First-principles data

Q: What does optB88-vdW//rev-vdW-DF2 give for CO2 adsorbed on Si-terminated Mo3Si(110) precovered with 17.0 O per nm² (1.35 nm² cell) (remark: the same calculation in rev-vdW-DF2 missed its lab check on clean surfaces; the surface itself rearranges; the layer rearranges into a lower form than its reference; an adsorbed state may be short-lived; the layer has a lower arrangement that the search missed; the search may have missed a lower arrangement of the layer; may include a further rebuilding of the surface)?
A: The adsorption energy (negative if bound) is -0.39 eV.

Q: What does vdW-DF2 give for CF2 on F-terminated TiN(111), with a full F layer occupying the next N layer's sites (coverage 1.08 per nm², intact) (remark: not checked against measurements; an idealized termination; a bond of the surface opens)?
A: The adsorption energy (negative if bound) is 0.04 eV.

Task: estimate the ωB97M-V//r2SCAN+rVV10 result for W(CO)6 adsorbed on hydroxylated β-Ga2O3(010), with 5.8 terminal OH and 5.8 bridging OH per nm² (coverage 0.73 per nm², intact) (remark: not checked against measurements).
Answer: adsorption energy (negative if bound) -0.80 eV

Q: What does HSE06-D3//r2SCAN+rVV10 give for AlEt3 adsorbed on bare β-Si3N4(0001) (coverage 0.67 per nm², intact) (remark: not checked against measurements; counts from the monomer, though the vapour can be largely dimers; the surface is metastable, as it has a lower form; at best metastable, as a reacted form is lower in r2SCAN+rVV10)?
A: The adsorption energy (negative if bound) is -4.56 eV.

Task: estimate the r2SCAN+rVV10 result for B2H6 on clean monoclinic HfO2(001) (coverage 0.95 per nm², intact) (remark: not checked against measurements; the surface is metastable, as it has a lower form; at best metastable, as a reacted form is lower in r2SCAN+rVV10; a bond of the surface opens).
Answer: adsorption energy (negative if bound) -0.91 eV

Q: What does HSE06-D3//r2SCAN+rVV10 give for SiMe3(NHSiMe3) adsorbed on a free monolayer of WS2 (coverage 0.72 per nm², intact) (remark: not checked against measurements)?
A: The adsorption energy (negative if bound) is -0.89 eV.

Q: What does r2SCAN+rVV10 give for PH3 on AlN(10-10) with NH2 on all top Al sites and H on all top N sites, one per site (coverage 1.08 per nm², intact) (remark: not checked against measurements)?
A: The adsorption energy (negative if bound) is -0.25 eV.

Task: estimate the ωB97M-V//r2SCAN+rVV10 result for Ti(NMe2)4 adsorbed on Ge(100)-(2×1), with one H on each dimer atom (coverage 0.78 per nm², intact) (remark: not checked against measurements).
Answer: adsorption energy (negative if bound) -0.76 eV

Task: estimate the RPBE//rev-vdW-DF2 result for atomic F adsorbed on Ru/Si-terminated CsCl-type RuSi(110) precovered with 12.3 F per nm² (0.97 nm² cell) (remark: the same calculation in rev-vdW-DF2 missed its lab check on clean surfaces; the surface itself rearranges; the layer rearranges into a lower form than its reference; the layer has a lower arrangement that the search missed; may include a further rebuilding of the surface).
Answer: adsorption energy (negative if bound) -3.56 eV

Task: estimate the rev-vdW-DF2 result for SiHCl3 adsorbed on Si-terminated IrSi(011) (axes b < a < c) precovered with 2.5 CH2CHCH2 per nm² (1.57 nm² cell) (remark: this method missed its lab check on clean surfaces).
Answer: adsorption energy (negative if bound) -0.38 eV and change in adsorption energy from the clean surface (positive if weaker) 0.09 eV

Q: What does RPBE//rev-vdW-DF2 give for TiCpCl3 adsorbed on Si-terminated C54-TiSi2(111) precovered with 17.6 Ti per nm² (1.36 nm² cell) (remark: the same calculation in rev-vdW-DF2 missed its lab check on clean surfaces; the program warned about an electronic state; an adsorbed state may be short-lived; it may split as it lands)?
A: The adsorption energy (negative if bound) is -2.64 eV.

Task: estimate the optB88-vdW//rev-vdW-DF2 result for atomic F adsorbed on Ru(0001) precovered with 3.9 O per nm² (1.02 nm² cell) (remark: the same calculation in rev-vdW-DF2 missed its lab check on clean surfaces).
Answer: adsorption energy (negative if bound) -4.18 eV and change in adsorption energy from the clean surface (positive if weaker) 0.07 eV

Task: estimate the RPBE//rev-vdW-DF2 result for AlCl adsorbed on the Rh(111) surface with 9.9 preadsorbed AlCl per nm² (1.01 nm² cell) (remark: the same calculation in rev-vdW-DF2 missed its lab check on clean surfaces; the layer rearranges into a higher form than its reference, and a lower one may exist).
Answer: adsorption energy (negative if bound) -0.06 eV and change in adsorption energy from the clean surface (positive if weaker) 2.81 eV

Q: What does optB88-vdW//rev-vdW-DF2 give for MeCpH adsorbed on Hf/N-terminated HfN(100) (MeCpH: 1-methylcyclopentadiene) (remark: the same calculation in rev-vdW-DF2 missed its lab check)?
A: The adsorption energy (negative if bound) is -1.88 eV and the formation energy (against CH4(g) and H2(g)) is 4.57 eV.

Q: What does rev-vdW-DF2//r2SCAN+rVV10 give for OH adsorbed on bare anatase TiO2(001) (coverage 0.78 per nm², intact) (remark: not checked against measurements; the real surface's reconstruction is left out; the surface is metastable, as it has a lower form; a bond of the surface opens)?
A: The adsorption energy (negative if bound) is -2.32 eV.

Q: What does r2SCAN+rVV10 give for CH4 on clean InAs(110) (coverage 0.64 per nm², intact) (remark: this method missed its lab check)?
A: The adsorption energy (negative if bound) is -0.21 eV.